Simulation summary

Q: What does DFT-r2SCAN give for LiB3S5 (P1, triclinic)?
A: The m_e* is 1.23 m_e.

Task: estimate the mBJ result for ZrGeO4 (I41/a) (+4.5% shear strain between [100] and [001]) (remark: doubtful).
Answer: m_e* 1.56 m_e

Q: What does DFT-HSE06 give for Cs4CdSc2Cl12 (R-3m, rhombohedral) (remark: doubtful)?
A: The m_e* is 2.07 m_e.

Q: What does rVV10 give for C28H30O2S2 (P-1)?
A: The m_e* is 1.86 m_e.

Task: estimate the DFT-PBEsol result for α-cristobalite GeO2 (+2.4% biaxial strain in the (100) plane).
Answer: m_e* 0.46 m_e

Task: estimate the DFT-PBEsol result for ordered Cd0.6Zn0.4Se0.6Te0.4 (Cm, monoclinic) (-2.25% uniaxial strain along [100], other dimensions held).
Answer: m_e* 0.06 m_e

Q: What does revTPSS give for massicot (PbO) (+2.4% biaxial strain in the (100) plane)?
A: The m_e* is 0.34 m_e.

Q: What does DFT-PBEsol give for Ag2CdHfSSe3 (Amm2, orthorhombic) (remark: doubtful)?
A: The m_e* is 0.62 m_e.

Q: What does TM give for MgHf2O5 (Cmcm, orthorhombic)?
A: The m_e* is 0.48 m_e.

Q: What does rev-vdW-DF2 give for CuAs2O4 (P42/mbc, tetragonal) (remark: doubtful)?
A: The m_e* is 2.22 m_e.

Task: estimate the DFT-r2SCAN result for Ca4Mg2As2BiSb (Cm, monoclinic).
Answer: m_e* 0.33 m_e

Q: What does DFT-PBEsol give for Cs3AgGe4 (Pmmn)?
A: The m_e* is 0.76 m_e.

Task: estimate the DFT-PBEsol result for Li2SnSe2Te (Cmc21, orthorhombic) (at 0.5 GPa).
Answer: m_e* 0.50 m_e

Task: estimate the sX-LDA result for BaSiF6 (R-3).
Answer: m_e* 0.53 m_e

Task: estimate the DFT-PBEsol result for ordered Rb0.4Na0.6Br (C2/m, monoclinic) (+0.5% uniaxial strain along [001]).
Answer: m_e* 0.34 m_e

Task: estimate the DFT-r2SCAN result for ordered Sn0.4Ge0.6S0.2Se0.8 (R3m, rhombohedral).
Answer: m_e* 0.29 m_e

Task: estimate the r2SCAN+rVV10 result for ordered NbBr3.5Cl0.5 (Cm, monoclinic).
Answer: m_e* 1.83 m_e

Task: estimate the DFT-PBEsol result for Al3PO7 (R3m, rhombohedral).
Answer: m_e* 0.42 m_e

Task: estimate the DFT-PBEsol result for Sr2SH2 (P-3m1).
Answer: m_e* 0.58 m_e

Q: What does mBJ give for ordered Ba0.5Sr0.5HfO3 (P4/mmm, tetragonal)?
A: The m_e* is 0.55 m_e.

Q: What does DFT (LDA) give for CaHfPb2O6 (F-43m)?
A: The m_e* is 0.37 m_e.

Task: estimate the HLE17 result for CsAlS2 (C2/c, monoclinic) (-2.25% uniaxial strain along [010]).
Answer: m_e* 0.40 m_e

Task: estimate the rev-vdW-DF2 result for WS3 (Pbcn, orthorhombic) (at 1 GPa).
Answer: m_e* 0.36 m_e

Task: estimate the DFT-r2SCAN result for NaAlSe2 (P-3m1, trigonal).
Answer: m_e* 0.41 m_e